Compound	Space group	Case	Theory	Intragrain lattice thermal conductivity along a for a grain size of 100 nm [W/m·K]	Grain-interior phonon thermal conductivity parallel to b at 100 nm grain size [W/m·K]	c-axis lattice thermal conductivity of a single 100 nm grain [W/m·K]
MnIn2SeS3	P1	at 300 K	r2SCAN+rVV10	2.3	2.5	3.2
monoclinic Ba2CuPO	#11	at 300 K	r²SCAN	1.2	2.3	1.5
rhombohedral CdAl4Sb4S	#160	at 600 K	r2SCAN+rVV10	4.2	4.2	1.5
monoclinic Mn2SnS6	#12	at 600 K	r2SCAN+rVV10	1.5	8.4	2.7